DFT results

At the r²SCAN+rVV10 level, the reaction C4H11O3Si* + H* → Si(nBu)(OH)3 at a full inhibitor layer of butyltrihydroxysilane (bound by Si(nBu)(OH)3 + H* → SiC4H11O2* + H2O; 2.8 per nm²) on a-SiO₂ with an OH site density of 4.1 sites/nm² (1.45 nm² cell) (remark: one patch of a glass that a learned potential made; the slab has a lower form) shows a length of the new O-Si bond in the product of 1.65 Å.